Computed values

DFT-r2SCAN predicts that Ba4LiCu2AgAs4 in Cm has an electron effective mass of 0.20 m_0.
mBJ predicts that Bi2PbSnO6 in R3 has an electron effective mass of 1.00 m_0.
HLE17 predicts that ordered KIrTe1.5Se0.5 in Cm (remark: doubtful) has an electron effective mass of 0.35 m_0.
DFT-PBEsol predicts that BeZnS2 in Pmc21 (remark: doubtful) has an electron effective mass of 0.38 m_0.
DFT-HSE06 predicts that Ba2NiPtO6 in P3m1 has an electron effective mass of 1.90 m_0.
rVV10 gives a 2D sheet of Te2Se in P63mc (2 layers) an electron effective mass of 0.08 m_0.
vdW-DF gives ZnIn2Se4 in P-42m an electron effective mass of 0.12 m_0.
DFT-PBEsol gives BeZn2S3 in Imm2 an electron effective mass of 0.23 m_0.
DFT-r2SCAN gives a 2D sheet of SiP in R3m (2 layers) an electron effective mass of 0.25 m_0.
DFT (LDA) predicts that ordered MgAg2Sn0.5Ge0.5Se4 in C2 (remark: doubtful: the gap is so narrow that the bands may be inverted) has an electron effective mass of 0.05 m_0.
DFT-PBEsol predicts that CsK2NaAu2As2 in Pm has an electron effective mass of 0.21 m_0.
optPBE-vdW predicts that SiSb2Te4 in R-3m has an electron effective mass of 0.09 m_0.
r2SCAN+D3(BJ)-ATM predicts that a 2D sheet of Na2ZrCl6 in R-3 (3 layers) (remark: doubtful: the result may have an error that comes from the set-up or the analysis) has an electron effective mass of 2.75 m_0.
DFT-PBEsol predicts that Al2PBi in I-42d has an electron effective mass of 0.31 m_0.
MS2 gives Cs10AgAuO4Te2 in I4/mmm (remark: doubtful) an electron effective mass of 1.07 m_0.
vdW-DF2 gives W2RuSe4 in P-1 an electron effective mass of 0.82 m_0.